Compound  Symmetry  System  Method  Remark  Result
At₂Br  C2  two-dimensional structure, 4-layer-thick film  r²SCAN+rVV10  -  me* 0.55 m_e
Rh6Bi3Te8Se  P1  middle pair  r2SCAN meta-GGA  doubtful: the reference from which the result counts may be unsound  pair interaction energy (negative = attractive) 0.096 eV
NbRh  -  slab cut parallel to the (101) plane, roughly 11 Å in thickness, outermost Nb sites occupied by Ta  GGA-PBEsol  -  average DOS within approximately ±0.2 eV of the Fermi level 0.658 states/eV per atom
CrFePd₂Pt₄  P4/mmm  -  MS-PBEl  -  calculated energy band gap 0.0 eV
V₃Rh₅  Amm2  neutral vacant Rh site (site 3 of 3), Rh-rich limit, 32-atom supercell  HSE06 hybrid DFT  doubtful: it includes the strain energy of another functional's geometry  formation enthalpy 3.1 eV
Co₂AlSi  P4/mmm  (110) surface plane, film thickness 15.2 Å  DFT-LDA  -  average DOS within approximately ±0.2 eV of the Fermi level 0.568 states/eV per atom
V₄Cr₃Ga  P4/mmm  -  r2SCAN meta-GGA  -  a-axis lattice constant 4.145 Å; c-axis lattice parameter 5.859 Å
Y₆Ga₂Al  P-62m  (10-10) surface plane, film thickness 20.2 Å  DFT-LDA  -  calculated energy band gap 0.0 eV
InTaO4  I41md  neutral O vacancy (next to 2 In and 1 Ta), 24-atom cell  GGA-PBEsol  -  calculated largest energy gap near the Fermi level 1.534 eV; calculated highest occupied to lowest unoccupied eigenvalue gap 1.534 eV
KAgInCl₆  C2  -  PET-OMAD-S (machine-learned potential)  -  volume 29 Å³ per atom
Co2NiCu2  R-3m  -  GGA-PBEsol  -  formation enthalpy 0.1 eV/atom
ordered Zn₁.₅Cd₁.₅BPO₇  P1  -  GGA-PBEsol  doubtful  mh* (harmonic average over directions) 3.358 m_e
16H polytype of CdI₂  P6₃mc  two-dimensional structure, 2-layer-thick film  rVV10  -  energy of cleavage 0.3 J/m2
CrPd₃Au₂  C2/m  -  r2SCAN meta-GGA  not the ground state  a-axis lattice constant 4.073 Å; b lattice parameter 12.21 Å; c-axis lattice parameter 7.577 Å
Mg₂WPd₉  P4/mmm  neutral Pd-on-W antisite defect, 48-atom simulation cell, with respect to the elemental phases  r²SCAN+SOC  doubtful: it includes the strain energy of another functional's geometry  formation enthalpy 0.0 eV
IrRh₃Cu₃  P6₃/m  -  mBEEF  -  average DOS within approximately ±0.4 eV of the Fermi level 0.974 states/eV per atom
Mg₃CuAl₃Ge₂  P-62m  (10-10) surface plane, film thickness 5.8 Å  r2SCAN meta-GGA  doubtful  work function φ 4.2 eV
W₂NiB₂  Immm  -  MACE-MPA-0 (machine-learned potential)  -  volume 10 Å³ per atom
Np₂Pd₂In  P4/mbm  Ga atom occupying an In lattice site, 1 out of 6  r2SCAN meta-GGA  not the ground state; doubtful: it includes the strain energy of another functional's geometry  substitutional energy -1.8 eV
Y6GeP2Se3  P-1  neutral Se interstitial, 36-atom cell  HSE06 hybrid DFT  -  average DOS within approximately ±0.4 eV of the Fermi level 0.243 states/eV per atom
Zr5C3Sn2  C2/m  N substituting for C (site 2 of 2), 1 in 9  HSE06 hybrid DFT  doubtful: it includes the strain energy of another functional's geometry  substitutional energy -1.4 eV
NbW₂C₃  P-6m2  N atom occupying a C lattice site (next to 6 W), 1 out of 12  optB88-vdW  -  average DOS within approximately ±0.4 eV of the Fermi level 0.314 states/eV per atom
SnBr₂  P6₃/m  neutral Br interstitial, Sn-rich limit, 36-atom supercell  SevenNet-0 (machine-learned potential)  doubtful: it includes the strain energy of another functional's geometry  formation enthalpy 1.7 eV
ordered LiBaP₀.₅Sb₀.₅  P-6m2  (11-20) surface plane, film thickness 9.4 Å  DFT-LDA  -  ionization potential (IP) 3.1 eV
beta-Lu₂Si₂O₇  -  Rh atom occupying a Si lattice site, 25% Rh substitution  vdW-DF2  -  net spin magnetisation per cell 1 μB; largest atomic spin magnetic moment 0.540 μB
NaPSe3  C2/m  (010) surface, 7.7 Å film  GGA-PBEsol  -  calculated energy band gap 1.0 eV
TaNb₂W₈  C2/m  (110) surface plane, film thickness 9.3 Å  GGA-PBEsol  -  work function φ 4.0 eV
Zr₆V₅BiC₂  R3m  mid pair  r2SCAN meta-GGA  doubtful: the reference from which the result counts may be unsound  pair interaction energy (negative = attractive) 0.053 eV
Hf₂ZrNi₄Si₄  C2/m  neutral Si interstitial, 33-atom simulation cell, with respect to the elemental phases  BEEF-vdW  doubtful: it includes the strain energy of another functional's geometry  formation enthalpy 3.2 eV
CoCu₂Al₃  P3m1  -  DFT-LDA  doubtful: it includes the strain energy of another functional's geometry  formation enthalpy -0.1 eV/atom
Zr5Si4  P63/mcm  In substituting for Si (13-fold site), 1 in 16  r2SCAN meta-GGA  -  average DOS within approximately ±0.4 eV of the Fermi level 0.531 states/eV per atom
YNiF5  C2/c  -  GGA-PBEsol  not the ground state; without LO-TO splitting  maximum zone-center phonon frequency (no LO-TO splitting) 551 1/cm